First-principles data

* cubic Cd₃Zr₃O (space group #227), compare: mixture: RPBE against the same mixture relaxed again energy in RPBE above the mixture of its competing phases 63 meV per atom